| compound | symmetry | theory | remark | alloy formation enthalpy from the Cmm2 parent compounds PbZn3S2Se2 and PbZn3Te2Se2 [meV per atom] |
|---|---|---|---|---|
| monoclinic PbZn3TeSSe2 | Cm | DFT (PBEsol) | doubtful: the cell and its end members may not have kept one structure | -10.49 |